cubic vanadium telluride V₃Te (Pm3̄n, #223) / r²SCAN / ρ_calc 7.979 g/cm3 / nearest-neighbor distance averaged over all atoms 2.516 Å / unit-cell parameter a 4.887 Å / average distance from the V site to its 14 nearest neighbors 2.840 Å
orthorhombic V₆CN₅ (Amm2, #38), keeping the Ta₆CN₅ lattice / GGA-PBEsol / resistivity ρ at 300 K 42.3 micro-ohm cm